DFT results

Crystal; Space group; System; Method; Remark; Result; experiment
LuMn2O4; I41/a; -; r2SCAN; -; largest spin moment on one atom 3.340 μB; -
Li4SbVO6; C2; -; PBE; doubtful; largest spin moment on one atom 1.748 μB; -
YGdO3; P3m1; [1-100] axis strained by +2%, remaining dimensions unchanged; PBEsol; -; "largest spin moment on one atom 6.776 μB; energy relative to the unstrained cell 3.915 meV/atom; uniaxial stress, positive in tension 4.788 GPa"; -
Ba5FeAl8; C2/m; -; PBE; -; largest spin moment on one atom 2.510 μB; -
Y10NiIn3; P63/mmc; -; PBE; -; largest spin moment on one atom 0.000 μB; -
Ba2TiRuO6; P4/mmm; -1% biaxial strain in the (001) plane; WC; doubtful; largest spin moment on one atom 0.000 μB; -
Cr4S3OBr4; -; sheet, +1% biaxial strain in its plane; HSE03; -; largest spin moment on one atom 3.105 μB; -
Nd2AlGaO6; R-3; under an applied pressure of 15 GPa; PBE; -; largest spin moment on one atom 2.822 μB; -
NaLi3Mn4O8; C2/m; -; PBE+U; -; largest spin moment on one atom 3.860 μB; -
SrCa2Fe2O5; Immm; -; PBE+U; -; largest spin moment on one atom 3.680 μB; -
Ca2Mn6AsP4; I4mm; -; PBE; -; largest spin moment on one atom 2.030 μB; -
layered perovskite K2NiF4; -; strained +2.25% in shear between [100] and [001]; PBEsol; -; "largest spin moment on one atom 1.537 μB; energy relative to the unstrained cell 0.406 meV/atom; shear stress 0.397 GPa"; unstrained K2NiF4 (K2NiF4 type, I4/mmm): ordered moment = 2 μB (for Ni)
Ba2LaMnO5; P2_1; -; r2SCAN; -; largest spin moment on one atom 3.570 μB; -
TiTe; F-43m; -; r2SCAN; -; largest spin moment on one atom 1.629 μB; -
CrB2O4F; P32; -; PBE+U; -; largest spin moment on one atom 3.000 μB; -
MnWO4; P2/c; -; r2SCAN; -; largest spin moment on one atom 4.510 μB; ordered moment = 4.42 μB (for Mn)